clean Rh(111), recoil ejection of Rh from the surface, kick along the outward normal to the Rh atom, which has 9 Rh-Rh bonds to the surface and is outermost, 0.75 nm² cell at 0 K by r2SCAN meta-GGA → mean length of its Rh-Rh bonds to the surface (before the kick) 2.67 Å, Bader charge of the kicked Rh (before the kick) -0.04 e, mean Bader charge of the Rh bonded to it (before the kick) -0.01 e